According to r²SCAN, a (101)-oriented surface of Mg<sub>2</sub>Pt intermetallic [#140] (top layer Mg, then Pt) has an outer atoms move out from slab middle (Mg) of -0.01 Å. At the r²SCAN level, Zn<sub>4</sub>B<sub>6</sub>O<sub>12</sub>Te (110) [#217] (top layer a half-occupied layer of B, then 2 O, from the bulk band edges) shows an electron affinity of 2.2 eV. At the r²SCAN level, Cu<sub>2</sub>SiSe<sub>3</sub> (110) [#36] (top layer CuSiSe<sub>2</sub>, then Cu<sub>2</sub>Se<sub>2</sub>, from the bulk band edges) shows an ionization energy of 5.0 eV. According to r²SCAN with HSE06 band edges, La at the Hg position in silver mercury gallium sulfide (AgHg<sub>2</sub>GaS<sub>4</sub>) [#121] has a transition level above valence band (+1/0) of 1.18 eV and a transition level below conduction band (+1/0) of 0.01 eV. According to r²SCAN, Ca<sub>10</sub>(PO<sub>4</sub>)<sub>6</sub>Te (10-11) [#147] (top layer O (out of CaO<sub>2</sub>), then Ca (out of CaO), O (out of CaO), O, PO, CaO (out of CaO<sub>2</sub>) and PO<sub>2</sub>) has a surface energy of 1.1 J/m². According to r²SCAN with HSE06 band edges, N on O's site in Na14Cd2O9 [P-3] (site 6g at 0.04 0.69 0.66) has an emission width at 300 K (hole capture at charge -1) of 0.48 eV. According to r²SCAN+rVV10 with HSE06 band edges, I at the Se position in 2H β-GaSe has a zero phonon line (hole capture at charge 0) of 1.32 eV, a relaxation energy (hole capture at charge 0) of 0.70 eV, a mean phonon energy (hole capture at charge 0) of 15 meV, a lower bound on the Huang Rhys factor (hole capture at charge 0) of 46.6, a classical barrier to nonradiative capture (hole capture at charge 0) of 0.14 eV and an emission peak if radiative (hole capture at charge 0) of 0.62 eV. At the r²SCAN level, an isolated In solute atom in cobalt iron selenide (CoFe<sub>2</sub>Se<sub>4</sub>) [#12] (remark: it replaces Fe) shows a heat of solution at saturation of 0.92 eV and a change of volume of 12.6 Å³ per solute atom. According to HSE, the vacancy–Sr complex (V<sub>La</sub>–Sr<sub>La</sub>) in hexagonal La<sub>2</sub>O<sub>3</sub> (remark: the host may rearrange around Sr_La–v_La(-2); the host may rearrange around v_La(-1)) has a binding energy (positive if they attract) (Sr_La(-1) + v_La(-1) → Sr_La–v_La(-2)) of 0.22 eV. According to r²SCAN with HSE06 band edges, vanadium at the Ga position in CuAu-ordered GaAlN<sub>2</sub> has a unpaired electrons (charge +2) of 0.00, a unpaired electrons (charge +1) of 1 and a unpaired electrons (charge 0) of 2. According to r²SCAN, a (101)-oriented surface of ScFe<sub>4</sub>Al<sub>8</sub> intermetallic [#139] (top layer Al, then Fe<sub>2</sub>Al<sub>2</sub> and, on the other side, top layer Al, then ScFe<sub>2</sub>Al<sub>2</sub>) has a mean surface energy of 1.89 J/m² and a mean tensile surface stress averaged over directions of 0.7 N/m. At the r²SCAN level, a random alloy of NiAl0.733Ga0.267 [Pm-3m] shows a mean nearest neighbour distances (Ni–Al) of 2.48 Å and a mean nearest neighbour distances (Ni–Ga) of 2.48 Å. At the r²SCAN+rVV10 with HSE06 band edges level, a native S interstitial in alpha-SnS [#62] (remark: further charges may be stable) shows a zero phonon line (hole capture at charge -2) of 0.77 eV, a relaxation energy (hole capture at charge -2) of 0.43 eV, a mean phonon energy (hole capture at charge -2) of 12 meV, a lower bound on the Huang Rhys factor (hole capture at charge -2) of 34.9 and a classical barrier to nonradiative capture (hole capture at charge -2) of 0.07 eV. According to r²SCAN+rVV10 with HSE06 band edges, F at the Se position in Cd<sub>4</sub>SeS<sub>3</sub> [#160] has a transition level above valence band (+1/-1) of 1.58 eV and a transition level below conduction band (+1/-1) of 0.13 eV. According to HSE, the Sr–Sr complex (Sr<sub>Hf</sub>–Sr<sub>Hf</sub>) in monoclinic HfO<sub>2</sub> (remark: shallow levels aren't counted) has a lowest stable charge of -4 e. At the r²SCAN+rVV10 level, a statistically disordered mixed crystal of Ge<sub>0.633</sub>Hg<sub>0.367</sub>Te [#160] shows a mixing energy of 5.6 meV/atom, an interaction parameter of 0.049 eV per shared site, a density of 7.49 g/cm³ and a volume above Vegard's law of 0.3 %. According to HSE, interstitial H in BaYCuSe3 [Cmcm] has a transition level above valence band (+1/-1) of 1.28 eV and a transition level below conduction band (+1/-1) of 0.50 eV. At the r²SCAN level, the (111) surface of SrIr2 [Fd-3m] (ending in Ir over Sr) shows a work function of 3.2 eV. At the HSE level, Ni at the Pt position in CaCl2-type PtO<sub>2</sub> (remark: further charges may be stable) shows a transition level above valence band (0/-1) of 0.19 eV, a transition level below conduction band (0/-1) of 1.85 eV, a transition level above valence band (-1/-2) of 0.92 eV and a transition level below conduction band (-1/-2) of 1.12 eV. At the DD-RSH-CAM level, Be at the B position in K<sub>7</sub>BaY<sub>2</sub>B<sub>15</sub>O<sub>30</sub> [#155] (site 9d at 0.75 0 0) (remark: further charges may be stable) shows a transition level above valence band (0/-1) of 3.33 eV and a transition level below conduction band (0/-1) of 5.74 eV. At the HSE level, Sb<sub>2</sub>TeS<sub>2</sub> [#166] shows a computed layer band gap of 1.54 eV. At the r²SCAN with HSE06 band edges level, a native Sr interstitial in Sr<sub>2</sub>Sn intermetallic [#62] (remark: further charges may be stable) shows a transition level above valence band (+2/+1) of 0.56 eV, a transition level below conduction band (+2/+1) of 0.03 eV, a transition level above valence band (+1/0) of 0.58 eV and a transition level below conduction band (+1/0) of 0.01 eV. At the r²SCAN level, a (100)-oriented surface of gallium aluminum nitride (GaAl<sub>3</sub>N<sub>4</sub>) [#31] (top layer Al<sub>2</sub>N<sub>2</sub>, then GaAlN<sub>2</sub> and, on the other side, top layer GaAlN<sub>2</sub>, then Al<sub>2</sub>N<sub>2</sub>) shows a mean surface energy of 2.37 J/m², a filled surface states above valence top of 0.20 eV, an empty surface states below conduction bottom of 0.60 eV and a mean tensile surface stress averaged over directions of -0.9 N/m. According to r²SCAN, a (10-11)-oriented surface of sodium barium palladium hydride (NaBaPdH<sub>3</sub>) [#194] (top layer a half-occupied layer of Na, then BaH) has an outer atoms move out from slab middle (Na) of -0.35 Å. At the r²SCAN level, a (010)-oriented surface of GdNiIn<sub>2</sub> intermetallic [#63] (top layer Gd, then 2 In) shows a surface energy of 1.0 J/m². According to r²SCAN with HSE06 band edges, an O vacancy in scheelite-type KTcO<sub>4</sub> (remark: further charges may be stable) has a zero phonon line (hole capture at charge 0) of 2.95 eV, a relaxation energy (hole capture at charge 0) of 1.12 eV, a mean phonon energy (hole capture at charge 0) of 31 meV, a classical barrier to nonradiative capture (hole capture at charge 0) of 0.75 eV, an emission peak if radiative (hole capture at charge 0) of 1.83 eV and an emission width at 300 K (hole capture at charge 0) of 0.60 eV. At the r²SCAN with HSE06 band edges level, Al on Zr's site in Na2CaZrSi2O7F2 [P21/c] (remark: further charges may be stable) shows a transition level above valence band (0/-1) of 1.93 eV and a transition level below conduction band (0/-1) of 4.81 eV. At the r²SCAN level, a (01-12)-oriented surface of barium niobium oxide (Ba<sub>4</sub>Nb<sub>2</sub>O<sub>9</sub>) [#164] (top layer a half-occupied layer of O, then Nb) shows an outer atoms move out from slab middle (O) of -0.71 Å. At the r²SCAN level, a random alloy of ZnGe0.875Si0.125P2 [I-42d] shows a mixing energy of 0.5 meV/atom, an interaction parameter of 0.020 eV per shared site, a density of 4.08 g/cm³ and a volume above Vegard's law of 0.0 %. At the HSE level, a (01-11)-oriented surface of magnesium zinc antimonide (Mg<sub>2</sub>ZnSb<sub>2</sub>) [#156] (top layer Sb, then Zn, from the bulk band edges) shows an ionization energy of 5.3 eV. At the r²SCAN with HSE06 band edges level, Al at the Ti position in orthorhombic Y<sub>2</sub>TiO<sub>5</sub> shows a unpaired electrons (charge +1) of 0.00, a unpaired electrons (charge 0) of 1 and a unpaired electrons (charge -1) of 0.00. According to HSE, Ni on Mg's site in Mg2CdSeS2 [Cmc21] has a transition level above valence band (+1/0) of 0.25 eV, a transition level below conduction band (+1/0) of 3.19 eV, a transition level above valence band (0/-1) of 2.79 eV and a transition level below conduction band (0/-1) of 0.65 eV.